Simulation summary

* YNi3CuAl in P2/m: r2SCAN (remark: metallic, and in good metals electrons carry most of the heat) B/G 2.07, speed of longitudinal sound waves 5.77 km/s, shear sound velocity 3.13 km/s, average acoustic velocity 3.49 km/s, characteristic Debye temperature Θ 430 K, amorphous limit of the lattice thermal conductivity 1.1 W/m·K
* Ca2PtAu3Al4 in P-4m2: r2SCAN (remark: metallic, and in good metals electrons carry most of the heat) B/G 3.69, speed of longitudinal sound waves 3.91 km/s, shear sound velocity 1.74 km/s, average acoustic velocity 1.97 km/s, characteristic Debye temperature Θ 217 K, amorphous limit of the lattice thermal conductivity 0.56 W/m·K
* La2OS2 in Pnma: r2SCAN B/G 2.19, speed of longitudinal sound waves 4.49 km/s, shear sound velocity 2.39 km/s, average acoustic velocity 2.67 km/s, characteristic Debye temperature Θ 278 K, amorphous limit of the lattice thermal conductivity 0.63 W/m·K
* Na2TiOS2 in P2_1/c: r2SCAN B/G 1.81, speed of longitudinal sound waves 4.83 km/s, shear sound velocity 2.73 km/s, average acoustic velocity 3.03 km/s, characteristic Debye temperature Θ 330 K, amorphous limit of the lattice thermal conductivity 0.76 W/m·K